DFT results

When Bi substituting for Sn (next to 4 Ge) in Sn2GeSi (P3m1) (1 in 16) is calculated with PBE+D3, the density of states within about 0.4 eV of the Fermi level is 0.188 states/eV per atom. We ran DFT (PBEsol) on a neutral N vacancy defect in In₂NS (#166) (28 atoms/cell) and found that its density of states within about 0.4 eV of the Fermi level is 0.227 states/eV per atom.